DFT results

Formula & Symmetry & Functional & Magnetic moment per atom [μ_B/atom] \\
\hline
LaPt$_5$Sn & R$\bar{3}$m & r²SCAN & 0.00 \\
CsRbSe$_3$ & Cmc2$_1$ & r²SCAN & 0.00 \\
YMn3O6 & Pmc21 & r²SCAN & 0.20 \\
MgZnO$_2$ & R$\bar{3}$m & r²SCAN & 0.00 \\